Computed values

Formula; Case; Method; Remark; min. Ga-N bond distance [Å]; Ga-N bond length (max) [Å]; Bond length between surface Ga and adsorbate W [Å]
pristine GaN(10-10); "surface Ga atom (bonded to 3 N, and to W of the adsorbate; level with the adsorbate-free surface's top heavy atom) beside intact adsorbed W(CO)6, adsorption density 1.01 nm⁻²"; r²SCAN+rVV10; at best metastable, as a reacted form is lower; 1.90; 1.96; 2.98